| Formula | Case | Functional | Remark | Thermochemical threshold Eth(0 K) [eV] |
|---|---|---|---|---|
| the gas-phase dissociative electron attachment e⁻ + CrCpF → CrCp⁻ + F | - | PBE0-D3(BJ)//ωB97X-D3(BJ) | not checked against measurements | 4.63 |
| the gas-phase ion-pair formation e⁻ + Mg(EtCp)F → MgF⁺ + EtCp⁻ + e⁻ | - | PBE0-D3(BJ)//ωB97X-D3(BJ) | not checked against measurements | 9.69 |
| gas-phase dissociative ionization e⁻ + SePhCl → SePh + Cl⁺ + 2 e⁻ | - | ωB97M-V//ωB97X-D3(BJ) | not checked against measurements | 15.47 |
| IrF(CO)2⁻ + CO⁺ ion-pair channel of gas-phase IrF(CO)3 under electron impact | - | CCSD(T)//ωB97X-D3(BJ) | not checked against measurements | 13.47 |
| gas-phase dissociative ionization e⁻ + InMe2(SiMe3) → InMe2⁺ + SiMe3 + 2 e⁻ | - | CCSD(T)//ωB97X-D3(BJ) | not checked against measurements | 8.53 |
| gas-phase dissociative electron attachment e⁻ + SbMe2Ph → SbMe2 + Ph⁻ | - | CCSD(T)//ωB97X-D3(BJ) | not checked against measurements | 1.89 |
| gas-phase dissociative ionization e⁻ + Zr(OMe)4(NCMe) → Zr(OMe)3(NCMe) + OCH3⁺ (rearranged) + 2 e⁻ | NCMe: acetonitrile | B2GP-PLYP-D3(BJ)//ωB97X-D3(BJ) | not checked against measurements | 11.43 |
| gas-phase dissociative ionization e⁻ + SeMe(OSiMe3) → SeMe⁺ + OSiMe3 + 2 e⁻ | - | CCSD(T)//ωB97X-D3(BJ) | not checked against measurements | 11.75 |
| the gas-phase dissociative ionization e⁻ + SbCl3(SMe2) → SbCl2(SMe2)⁺ + Cl + 2 e⁻ | - | ωB97M-V//ωB97X-D3(BJ) | not checked against measurements | 9.75 |
| the gas-phase ion-pair formation e⁻ + SnH2(NMe2)2 → SnH2(NMe2)⁻ + NMe2⁺ (rearranged) + e⁻ | - | B2GP-PLYP-D3(BJ)//ωB97X-D3(BJ) | not checked against measurements | 6.39 |
| gas-phase ion-pair formation e⁻ + Co(tBu-dad)2 → Co(tBu-dad)⁺ + tBu-dad⁻ + e⁻ | tBu-dad: 1,4-di-tert-butyl-1,4-diazabutadiene | PBE0-D3(BJ)//ωB97X-D3(BJ) | not checked against measurements | 8.48 |
| gas-phase dissociative electron attachment e⁻ + Sc(OH)(OiPr)2 → Sc(OiPr)2 + OH⁻ | - | PBE0-D3(BJ)//ωB97X-D3(BJ) | not checked against measurements | 3.63 |
| gas-phase dissociative electron attachment e⁻ + Ni(OH)(dmap) → Ni(dmap)⁻ + OH | dmap: 1-dimethylamino-2-propoxo | r²SCAN-D4//ωB97X-D3(BJ) | not checked against measurements; a ground state's spin is unsure | 3.84 |
| NiPr2⁺ (rearranged structure) + AlH⁻ ion-pair channel of electron collisions with AlH(NiPr2) in the gas phase | - | CCSD(T)//ωB97X-D3(BJ) | not checked against measurements | 6.90 |
| gas-phase dissociative ionization e⁻ + MgH(NEt2) → Mg(NEt2)⁺ (rearranged) + H + 2 e⁻ | - | PBE0-D3(BJ)//ωB97X-D3(BJ) | not checked against measurements | 9.46 |
| gas-phase dissociative electron attachment e⁻ + MnCp(C2Me2)(CO) → MnCp(CO)⁻ + MeC≡CMe | C2Me2: 2-butyne | r²SCAN-D4//ωB97X-D3(BJ) | not checked against measurements; a ground state's spin is unsure | 0.65 |
| dissociative electron capture by gaseous Mn(SiH3)(CO)4 to form the Mn(SiH3)(CO)3⁻ anion and neutral CO | - | ωB97M-V//ωB97X-D3(BJ) | not checked against measurements; the double hybrid and the other functionals disagree; a ground state's spin is unsure; spin-contaminated | -0.44 |
| gas-phase dissociative electron attachment e⁻ + Co(acac)(CO) → Co(CO) + acac⁻ | acac: acetylacetonato | r²SCAN-D4//ωB97X-D3(BJ) | not checked against measurements | 1.89 |
| gas-phase ion-pair formation e⁻ + CrO2(OiPr)2 → CrO2(OiPr)⁻ + OiPr⁺ (rearranged) + e⁻ | - | B2GP-PLYP-D3(BJ)//ωB97X-D3(BJ) | not checked against measurements; the double hybrid and the other functionals disagree | 7.96 |
| gas-phase dissociative ionization e⁻ + PtMe3(NH2) → PtMe3⁺ + NH2 + 2 e⁻ | - | B2GP-PLYP-D3(BJ)//ωB97X-D3(BJ) | not checked against measurements | 9.05 |
| gas-phase ion-pair formation e⁻ + Cu(nacnac)(NH3) → Cu(NH3)⁻ (as loosely held pieces) + nacnac⁺ (rearranged) + e⁻ | nacnac: N,N'-dimethyl-2,4-pentanediiminato | PBE0-D3(BJ)//ωB97X-D3(BJ) | not checked against measurements | 7.12 |
| gas-phase dissociative ionization e⁻ + Nb(SiMe3)Cl4 → NbCl4⁺ + SiMe3 + 2 e⁻ | - | B2GP-PLYP-D3(BJ)//ωB97X-D3(BJ) | not checked against measurements | 9.42 |
| gas-phase dissociative ionization e⁻ + FeCpMe(CO)2 → FeCpMe(CO) + CO⁺ + 2 e⁻ | - | ωB97M-V//ωB97X-D3(BJ) | not checked against measurements | 15.31 |
| gas-phase dissociative electron attachment e⁻ + In(NH2)(NHtBu)2 → In(NH2)(NHtBu) + NHtBu⁻ | - | r²SCAN-D4//ωB97X-D3(BJ) | not checked against measurements | 1.86 |
| gas-phase dissociative ionization e⁻ + Ti(NMe2)3(OSiH3) → Ti(NMe2)2(OSiH3)⁺ + NMe2 + 2 e⁻ | - | B2GP-PLYP-D3(BJ)//ωB97X-D3(BJ) | not checked against measurements | 9.40 |
| gas-phase dissociative electron attachment e⁻ + IrCp(CO)(NCMe) → Ir(CO)(NCMe) + Cp⁻ | NCMe: acetonitrile | PBE0-D3(BJ)//ωB97X-D3(BJ) | not checked against measurements | 1.55 |
| the gas-phase dissociative ionization e⁻ + BMe2(OPh) → BMe2⁺ + OPh + 2 e⁻ | - | r²SCAN-D4//ωB97X-D3(BJ) | not checked against measurements | 10.82 |
| gas-phase dissociative ionization e⁻ + Co(vtms)(CO)2(NO) → Co(CO)2(NO)⁺ + SiMe3(vinyl) + 2 e⁻ | vtms: vinyltrimethylsilane | PBE0-D3(BJ)//ωB97X-D3(BJ) | not checked against measurements | 8.72 |
| the gas-phase dissociative electron attachment e⁻ + Ga(NH2)(NHtBu)2 → Ga(NH2)(NHtBu) + NHtBu⁻ | - | PBE0-D3(BJ)//ωB97X-D3(BJ) | not checked against measurements | 2.79 |
| gas-phase ion-pair formation e⁻ + ScCl3(NMe3) → ScCl3⁻ + NMe3⁺ + e⁻ | - | PBE0-D3(BJ)//ωB97X-D3(BJ) | not checked against measurements | 7.52 |
| the gas-phase dissociative ionization e⁻ + TiCl2(NEtMe) → TiCl2 + NEtMe⁺ (rearranged) + 2 e⁻ | - | CCSD(T)//ωB97X-D3(BJ) | not checked against measurements | 8.92 |
| gas-phase dissociative ionization e⁻ + Nb(NtBu)Br → NbBr⁺ + NtBu + 2 e⁻ | - | CCSD(T)//ωB97X-D3(BJ) | not checked against measurements; some of this molecule's thresholds have a large triples correction | 12.85 |